Calculated properties

| Formula | Space group | Method | Remark | Result |
|---|---|---|---|---|
| FeMnMg₆O₈ | P4/mmm | r2SCAN | - | mean local plus induced spin moment per Mn atom 4.88 Bohr magnetons; mean local plus induced spin moment per Fe atom 3.88 Bohr magnetons |
| rubidium iron tetrafluoride | P4/mmm | r2SCAN+U | - | mean local plus induced spin moment per Fe atom 5 Bohr magnetons |
| SnMnTl₂Te₄ | I4̄2m | r2SCAN+rVV10 | - | mean local plus induced spin moment per Mn atom 5 Bohr magnetons |
| elpasolite-type AgKCs₂F₆ | - | r2SCAN | - | mean local plus induced spin moment per Ag atom 2 Bohr magnetons |
| CoCa₂C | I4̄2d | r2SCAN | With all its spins parallel, the crystal lies 90 meV per spin above this order in r2SCAN, which is far less than in the model. So its spins don't follow the model, and none of these values can be relied on | mean local plus induced spin moment per Co atom 0.81 Bohr magnetons |
| VSbSe₃ | Pnma | r2SCAN+rVV10 | - | mean local plus induced spin moment per V atom 2 Bohr magnetons |
| Ba3MgW2O9 | C2 | r2SCAN+U | - | mean local plus induced spin moment per W atom 1 Bohr magnetons |
| ScMnRbS₃ | Cmcm | r2SCAN | - | mean local plus induced spin moment per Mn atom 4.84 Bohr magnetons |
| V₂MgCu₂O₈ | C2/m | r2SCAN+U | - | mean local plus induced spin moment per Cu atom 1 Bohr magnetons |
| Na₅CrP₂O₈F₂ | P3̄ | r2SCAN+U | - | mean local plus induced spin moment per Cr atom 3 Bohr magnetons |
| MnLiP₂S₆ | C2/c | r2SCAN+rVV10 | - | mean local plus induced spin moment per Mn atom 4 Bohr magnetons |
| TiNi4Rh | P6/mmm | r2SCAN | - | mean local plus induced spin moment per Ni atom 0.36 Bohr magnetons |
| RhPt₃Na₄O₈ | C2/m | r2SCAN | - | mean local plus induced spin moment per Rh atom 1 Bohr magnetons |
| BiFeAs₂O₈ | I4̄m2 | r2SCAN+U | - | mean local plus induced spin moment per Fe atom 5 Bohr magnetons |
| Tl2ReCl5F | I4mm | r2SCAN+rVV10 | - | mean local plus induced spin moment per Re atom 3 Bohr magnetons |
| C14H8Cu2N14 | P21/c | r2SCAN+rVV10 | - | mean local plus induced spin moment per Cu atom 1 Bohr magnetons |
| RuAlSr₂O₆ | R3̄m | r2SCAN | - | mean local plus induced spin moment per Ru atom 2.78 Bohr magnetons |
| V₂CrKO₇ | P2/c | r2SCAN+U | - | mean local plus induced spin moment per Cr atom 3 Bohr magnetons |
| PtNiF₆ | Fm3̄m | r2SCAN+U | - | mean local plus induced spin moment per Ni atom 2 Bohr magnetons |
| RhMgCa₂O₆ | P2₁/c | r2SCAN | - | mean local plus induced spin moment per Rh atom 2.86 Bohr magnetons |
| Al₃CoTi₃Si₂ | P6̄2m | r2SCAN | - | mean local plus induced spin moment per Co atom 2.39 Bohr magnetons |
| TiBa₂O₃F | P4/nmm | r2SCAN+U | - | mean local plus induced spin moment per Ti atom 1 Bohr magnetons |
| C3H3MnNaO6 | P213 | r2SCAN+U+rVV10 | - | mean local plus induced spin moment per Mn atom 5 Bohr magnetons |
| SnMn₃K₄Cl₁₂ | Im3̄m | r2SCAN+U+rVV10 | - | mean local plus induced spin moment per Mn atom 5 Bohr magnetons |
| Ba2Cu(PO4)2 | C2/m | r2SCAN+U | - | mean local plus induced spin moment per Cu atom 1 Bohr magnetons |
| Al₆CrZr | P4/mmm | r2SCAN | - | mean local plus induced spin moment per Cr atom 2.4 Bohr magnetons |
| dibarium ferrite | C2/c | r2SCAN | - | mean local plus induced spin moment per Fe atom 4.64 Bohr magnetons |
| Sc2Mn3Rh | P63/mmc | r2SCAN | - | mean local plus induced spin moment per Mn atom 2.88 Bohr magnetons |
| CrPbO₃ | Pm3̄m | r2SCAN | - | mean local plus induced spin moment per Cr atom 2 Bohr magnetons |
| RuZnO₄ | P2/c | r2SCAN | - | mean local plus induced spin moment per Ru atom 1.64 Bohr magnetons |
| calcium manganese oxide | P6₃22 | r2SCAN | - | mean local plus induced spin moment per Mn atom 2.84 Bohr magnetons |
| Ru₃Y₂Ge | R3̄m | r2SCAN | - | mean local plus induced spin moment per Ru atom 0.68 Bohr magnetons |